| Formula | Space group | Theory | Remark | Result |
|---|---|---|---|---|
| Al1 Ti1 | No. 141 | DFT-r2SCAN | - | elastic tensor component C11 160 GPa; elastic tensor component C12 154 GPa; elastic tensor component C13 49.0 GPa; elastic tensor component C33 256 GPa; elastic tensor component C44 76.7 GPa; elastic tensor component C66 162 GPa |
| Rh3 Te2 | No. 63 | DFT-r2SCAN | - | elastic tensor component C11 207 GPa; elastic tensor component C12 114 GPa; elastic tensor component C13 145 GPa; elastic tensor component C22 222 GPa; elastic tensor component C23 130 GPa; elastic tensor component C33 269 GPa |
| Li1 Nb1 O8 P2 | No. 12 | DFT-r2SCAN | - | calculated band gap 3.31 eV |
| orthorhombic Ti₂NbAl | - | DFT-r2SCAN | - | number of electrons in occupied 3d states per Ti atom 2.9; barycentre of the filled part of the Ti 3d band referenced to the Fermi energy -1.31 eV; number of electrons in occupied 4d states per Nb atom 4.5; barycentre of the filled part of the Nb 4d band referenced to the Fermi energy -1.51 eV; number of electrons in occupied 3p states per Al atom 2.5; barycentre of the filled part of the Al 3p band referenced to the Fermi energy -2.33 eV |
| Al4 Ga1 Y1 | No. 71 | DFT-r2SCAN | - | C_abs/V of a small sphere in water (400–700 nm) 7.9 μm²/μm³; C_abs/V of a small sphere in water (700–1350 nm) 2.7 μm²/μm³ |
| Cr2 Pd9 Pt1 | No. 123 | DFT-r2SCAN | - | size of the spin moment per chromium atom with spin-orbit interaction included 3.32 μB |
| Co1 Cu1 Fe2 N1 | No. 123 | DFT-r2SCAN | - | plasma frequency 3.55 eV; r.m.s. Fermi speed 2.60 ×10⁵ m/s; ρλ 12.7 ×10⁻¹⁶ Ω m²; lowest plasma frequency ωp 3.28 eV; largest principal plasma frequency 3.68 eV; resistivity × MFP along the best axis 11.6 ×10⁻¹⁶ Ω m² |
| Ga1 Mn1 Pt2 | No. 123 | DFT-r2SCAN | - | cell volume per atom 14.7 A^3/atom |
| LaZn10Al2 | Fmmm | DFT-r2SCAN | metallic, and in good metals electrons carry most of the heat | B/G ratio 1.63; vl 4.84 km/s; vt 2.81 km/s; mean sound velocity vm 3.12 km/s; Debye temp. 368 K; theoretical minimum κL 0.91 W/m-K |
| ordered Fr₂K₀.₅Li₀.₅GaF₆ | No. 166 | DFT-r2SCAN | - | absolute value of the nuclear quadrupole coupling constant of lithium 0.069 MHz; highest pure quadrupole resonance frequency of lithium 0.034 MHz; Vzz(Ga) -0.60 ×10²¹ V/m²; (Vxx − Vyy)/Vzz at the Ga site 0.00; absolute value of the nuclear quadrupole coupling constant of gallium 2.48 MHz; highest pure quadrupole resonance frequency of gallium 1.24 MHz |
| La2Ni2Sb | P4/mbm | DFT-r2SCAN | - | shortest Ni–Ni distance 2.42 angstrom; nearest-neighbour La–Ni distance 2.94 angstrom; nearest-neighbour Ni–Sb distance 2.96 angstrom |
| Ga1 Si2 Ti8 | No. 12 | DFT-r2SCAN | - | cell volume per atom 16.1 A^3/atom |